Simulation summary

compound	symmetry	system	functional	calculated band gap [eV]
(010) BiSb3Se3Te3 surface	Cm	8.3 Å thick film	HSEsol	1.4